DFT results

compound	symmetry	case	functional	remark	result
Si₀.₅Ge₀.₅(100) p(2×2) buckled-dimer surface with 6.5 HF nm⁻² adsorbed on the initially clean surface	-	1.23 nm² cell	r2SCAN+rVV10	a rebuilt layer, which a real surface needn't reach; from a provisional projection; one random arrangement of the alloy	ICOHP(F-Si), mean for added F bonded to 1 Si -8.62 eV
o-hafnium oxide	Pca2₁, no. 29	N–N defect pair (NO–NO), in its lowest form at each charge	hybrid DFT (HSE06)	the spin is unsure; not checked against measurements	shift of the defect formation energy on -1.5% hydrostatic volume change, q = +2, Fermi level pinned at the valence band maximum 157 meV; shift of the defect formation energy on +1.5% hydrostatic volume change, q = +2, Fermi level pinned at the valence band maximum -164 meV; formation energy at -2% (001) biaxial strain relative to the unstrained crystal, charge state +2, Fermi level at the valence band maximum 243 meV; formation energy at +2% (001) biaxial strain relative to the unstrained crystal, charge state +2, Fermi level at the valence band maximum -219 meV; formation energy relative to the unstrained crystal at -1% strain under [100] uniaxial stress, charge +2, Fermi energy at the valence band edge 28 meV; formation energy relative to the unstrained crystal at +1% strain under [100] uniaxial stress, charge +2, Fermi energy at the valence band edge -27 meV
4H-SiC	P63mc	Be on Si's site next to Mg on Si's site, 4H polytype, charge 0, spin 1, on the hexagonal site of Si and the hexagonal site of Si, about C1 symmetry	PBEsol on HSE06 geometries	such values missed their lab check; may be spin-contaminated; not corrected for spin contamination; values under 150 MHz may be the supercell's	spin-spin contribution to the zero-field splitting D 1326 MHz; magnitude of the zero-field splitting parameter E (spin-spin contribution only) 106 MHz
baddeleyite (zirconia)	-	Pd atom occupying a Zr lattice site (PdZr), charge +1, spin 1/2, about C1 symmetry, nucleus: Zr with 7 O at 2.04 to 2.30 Å, 4.78 Å from the atom with the most spin	r2SCAN on HSE06 geometries	hardly checked against measurements for such a metal; a lower, rearranged state exists; the isotropic part is numerically unsure by about 3 MHz; the isotropic part lacks core polarization; in a test radical the isotropic part was over 25% off the all-electron value	⁹¹Zr isotropic hyperfine coupling constant -0.60 MHz